At the r2SCAN0 level, ScGe$_2$SbTe$_5$ [P3m1, No. 156] (+3.6% uniaxial strain along [11-20]) (remark: doubtful: the step to a band edge, which was taken from another method's bands, may not hold here) shows a theoretical direct band gap of 1.155 eV.

According to PET-OMAD-S (machine-learned potential), PtMg$_2$Li [Fm$\bar{3}$m, No. 225] (remark: without LO-TO splitting) has a maximum zone-center phonon frequency (no LO-TO splitting) of 357 cm⁻¹.

At the DFT-PBE level, WO3 [P-421m] (+1.5% biaxial strain in the (001) plane, other dimensions held) (remark: doubtful) shows a strain energy per atom of 5.924 meV atom⁻¹.

According to DFT-PBEsol, Cr$_4$TaC$_5$ [R$\bar{3}$m, No. 166] has an atomic volume of 8.7 Å3/atom.